Computed values

m-HfO₂, Pd_Hf center, charge +1, spin 1/2, about C1 symmetry, nucleus: Hf with 7 O at 2.03 to 2.33 Å, 2.33 Å from the atom with the most spin by r²SCAN on HSE06 geometries (remark: hardly checked against measurements for such a metal; the isotropic part lacks core polarization) => isotropic hyperfine coupling constant of ¹⁷⁷Hf -12.3 MHz, ¹⁷⁷Hf dipolar HFC A_dip (A∥ = A_iso + 2A_dip) -0.57 MHz
ordered Hf₀.₅Zr₀.₅O₂ (space group Pc, no. 7), (Si_Hf + Ta_Hf) complex, polar orthorhombic phase, Hf and Zr in alternate (001) planes, charge 0, spin 1/2, about C1 symmetry, nucleus: Hf with 7 O at 2.03 to 2.29 Å, 3.74 Å from the atom with the most spin by hybrid DFT (HSE06) (remark: hardly checked against measurements for such a metal; this charge is never the stable one; the isotropic part lacks core polarization) => isotropic hyperfine coupling constant of ¹⁷⁷Hf 1.88 MHz, ¹⁷⁷Hf dipolar HFC A_dip (A∥ = A_iso + 2A_dip) 0.39 MHz
HfSiO4 (space group I41/amd), F on O's site next to a vacancy of Hf, charge 0, spin 1/2, about C1 symmetry, nucleus: Hf with 8 O at 2.11 to 2.27 Å, 4.59 Å from the atom with the most spin by DD-PBE0 on HSE06 geometries (remark: this charge is never the stable one; the isotropic part lacks core polarization) => isotropic hyperfine coupling constant of ¹⁷⁷Hf -1.34 MHz, ¹⁷⁷Hf dipolar HFC A_dip (A∥ = A_iso + 2A_dip) -0.05 MHz